{"formula": "reaction MoO(acac)2* → Mo(acac)2* + O* on Mo(111)", "case": "acac: acetylacetonate", "xc": "RPBE//rev-vdW-DF2", "E_a from the adsorbed reactant [eV]": 0.62}